First-principles data

Calculations on ordered Ta0.5Nb0.5 (Pm-3m) with PBEsol yield a density of states within about 0.4 eV of the Fermi level of 1.323 states/eV per atom and an energy of mixing from Nb and Ta in the Im-3m structure of -3.078 meV/atom.
Calculations on Cl incorporated on the C sublattice in zirconium sulfocarbide MAX phase (1 in 8) with PBEsol yield a density of states within about 0.4 eV of the Fermi level of 0.352 states/eV per atom.
With PW91, we obtain for Cd substituting for Ga in InGaPSb (R3m) (14.3% Cd) a density of states within about 0.4 eV of the Fermi level of 0.139 states/eV per atom.
Calculations on FeB4 (Pnnm) with revTPSS (remark: doubtful) yield a density of states within about 0.4 eV of the Fermi level of 0.284 states/eV per atom.
Calculations on the neutral La vacancy in dilanthanum tricarbide (I-43d) (40-atom cell) with PBEsol yield a density of states within about 0.4 eV of the Fermi level of 0.479 states/eV per atom.
With PBE, we obtain for Pt substituting for Ni in CoNiSi4 (R-3m) (1 in 4) a density of states within about 0.4 eV of the Fermi level of 0.204 states/eV per atom.
Calculations on TaWS2Se2 (P3m1) with r²SCAN+D3(BJ)+SOC yield a density of states within about 0.4 eV of the Fermi level of 0.330 states/eV per atom.
With PW91, we obtain for Ag incorporated on the Zn sublattice (12-fold site) in Ta4Zn5 (I4/mmm) (20% Ag) a density of states within about 0.4 eV of the Fermi level of 0.539 states/eV per atom.
With rev-vdW-DF2, we obtain for Ga substituting for Pt (next to 2 S and 4 Se) in Pt2SSe3 (Pm) (1 in 8) a density of states within about 0.4 eV of the Fermi level of 0.217 states/eV per atom.
With PBEsol, we obtain for a neutral Al interstitial in InAl3C3 (P-6m2) (28-atom cell) a density of states within about 0.4 eV of the Fermi level of 0.146 states/eV per atom.
Calculations on Ge incorporated on the Ga sublattice in copper thiogallate (Pmn2_1) (25% Ge) with PBEsol+D3(BJ)+SOC (remark: doubtful) yield a density of states within about 0.4 eV of the Fermi level of 0.214 states/eV per atom.
With PW91, we obtain for a neutral Cu-on-In antisite in CuIn2 (Fm-3m) (24-atom cell) a density of states within about 0.4 eV of the Fermi level of 0.370 states/eV per atom.
With PBE+D3(BJ), we obtain for P incorporated on the Se sublattice in tantalum(IV) selenide (P6_3/mmc) (1 in 16) a density of states within about 0.4 eV of the Fermi level of 0.645 states/eV per atom.
With GFN1-xTB (tight binding), we obtain for the neutral Si vacancy (site 2 of 3) in C4Si3Ta (P3m1) (32-atom cell) a density of states within about 0.4 eV of the Fermi level of 0.396 states/eV per atom.
Calculations on C2NbSi (P3m1) with MS2 yield a density of states within about 0.4 eV of the Fermi level of 0.256 states/eV per atom.
With LDA, we obtain for a neutral Ag vacancy (site 1 of 2) in metallic silver (C2/m) (27-atom cell) a density of states within about 0.4 eV of the Fermi level of 0.257 states/eV per atom.